Compound & System & Method & Remark & Adsorption energy, defined as E(adsorbate/surface) − E(surface) − E(free adsorbate) [eV] \\
\hline
NF$_{3}$ on aminated m-HfO$_{2}$(001) (3.8 bridging NH$_{2}$ and 3.8 bridging OH per nm²) & associative (non-dissociative) adsorption at 0.95 nm⁻² & ωB97M-V//r2SCAN+rVV10 & not checked against measurements; the surface is metastable, as it has a lower form; at best metastable, as a reacted form is lower in r2SCAN+rVV10 & -0.37 \\